hydroxylated monoclinic HfO2(-111), with 2.3 terminal OH, 2.3 bridging OH and 2.3 H2O per nm², one impact of a neutral 50 eV Ar atom, incident along the normal, on a line that passes 1.16 Å from H 0.2 Å above the top and 1.18 Å from O 0.3 Å below the top, slab at 0 K by r2SCAN molecular dynamics (remark: the total energy wasn't well conserved; one trajectory, not a mean) -> maximum recoil energy E<sub>r</sub>,max of O slab atoms 9.52 eV, maximum recoil energy E<sub>r</sub>,max of Hf slab atoms 6.90 eV, maximum recoil energy E<sub>r</sub>,max of H slab atoms 1.33 eV